First-principles data

r²SCAN predicts that RbMg(CO3)F in P-62m has a magnitude of e²qQ/h at the Mg site of 5.34 MHz, a highest NQR transition frequency for Mg of 1.58 MHz, an electric field gradient Vzz at F of 5.17 ×10²¹ V/m² and a F quadrupolar asymmetry parameter ηQ of 0.08.
r2SCAN+rVV10 gives C11H11FO2 in P2_1 an electric field gradient Vzz at F of 27.4 ×10²¹ V/m² and a F quadrupolar asymmetry parameter ηQ of 0.14.
r²SCAN gives Fe2Pd8Sb in C2/m an electric field gradient Vzz at Fe of -1.56 ×10²¹ V/m², a Fe quadrupolar asymmetry parameter ηQ of 0.26, an electric field gradient Vzz at Sb of -9.40 ×10²¹ V/m², a Sb quadrupolar asymmetry parameter ηQ of 0.19, a magnitude of e²qQ/h at the Sb site of 123 MHz and a highest NQR transition frequency for Sb of 36.8 MHz.
r2SCAN+rVV10 gives Ba2Ag3BiSb4 in P-4m2 a plasma frequency ωp of 3.95 eV, a Fermi velocity vF (rms) of 9.90 ×10⁵ m/s, a resistivity–mean free path product (ρλ) of 32.3 ×10⁻¹⁶ Ω m², an ωp,min of 0.54 eV, a max. plasma freq. of 4.82 eV and a resistivity–mean free path product along the best axis of 21.7 ×10⁻¹⁶ Ω m².
r2SCAN shifted to the HSE06 gap predicts that Ba4Sb2O9 in P6_3/mmc has a direct absorption onset at α = 1 μm⁻¹ of 5.21 eV, a calculated onset energy in excess of the band gap Eg of 0.51 eV, a direct absorption onset at α = 10 μm⁻¹ of 5.98 eV, a direct optical absorption coefficient α at λ = 589 nm of 0.00 per μm and an ideal PCE at 0.5 μm absorber thickness (direct transitions only) of 0.0 %.
r²SCAN gives ordered NiGe0.75Si0.25 in Pm an electric field gradient Vzz at Si of 2.44 ×10²¹ V/m² and a Si quadrupolar asymmetry parameter ηQ of 0.95.
HSE gives NaRuO2F2 in P2_1/c a calculated band gap of 1.8 eV.
r²SCAN gives MnRh2Ir in P4/mmm a shear modulus μ of 130 GPa, a Young's modulus (Y) of 332 GPa, a Poisson's ratio of 0.27, a calculated density of 13.7 g cm⁻³, a hydrostatic bulk modulus of 246 GPa and a universal anisotropy index (5G_V/GR + KV/KR − 6) of 0.64.
r²SCAN gives Pd2Cu5Si in Pbam an imaginary dielectric function ε2 (interband only) at 0.5 eV of 125, an imaginary dielectric function ε2 (interband only) at 0.75 eV of 61, an imaginary dielectric function ε2 (interband only) at 1 eV of 42, an imaginary dielectric function ε2 (interband only) at 1.25 eV of 26, an imaginary dielectric function ε2 (interband only) at 1.5 eV of 18 and an imaginary dielectric function ε2 (interband only) at 2 eV of 13.
r²SCAN predicts that LaRhPt in Imma has an average QTAIM atomic volume of La of 19.5 Å3, an average QTAIM atomic volume of Rh of 18.1 Å3 and an average QTAIM atomic volume of Pt of 20.2 Å3.
r2SCAN+rVV10 gives C12H9Cl2CuN3S in Cc an effective density of states for holes at room temperature of 2.2e+20 per cm³, an energy separation to the next valence band of the same spin of 0.19 eV and an absolute VBM↑–VBM↓ separation of 0.02 eV.
r²SCAN predicts that LaNiAuGe2 in I-4m2 has a dNN(Au–Ge) of 2.52 Å, a dNN(Ni–Ge) of 2.52 Å and a dNN(La–Ge) of 3.31 Å.